Calculated properties

cubic Zr2CuSe4 in Fd-3m, +0.5% biaxial strain parallel to (110) by GFN1-xTB (tight binding) -> V/N 23 Å3/atom
Ge3Sn3N8 in Pm, +1% uniaxial strain along [001] by PET-OMat-S (machine-learned potential) -> V/N 15 Å3/atom